formula & symmetry & functional & result & experiment \\
\hline
indium(III) chloride & R$\bar{3}$c, rhombohedral & r²SCAN+rVV10 & energy of formation -1.40 eV per atom & InCl3 (C2/m): formation enthalpy = -128.4 kcal/mol (298 K) \\
Li$_5$V$_3$O$_8$ & C2, monoclinic & r²SCAN+U & density 3.82 g/cm³; energy above competing phases 35 meV/atom & - \\
Mg$_5$Si$_2$Te & P4/nmm, tetragonal & r²SCAN+rVV10 & density 2.66 g/cm³; energy above competing phases 32 meV/atom; cohesive energy 3.03 eV/atom & - \\
Na2Be4SiP2 & I4/mmm & LAK & net moment 0.00 μB per atom & - \\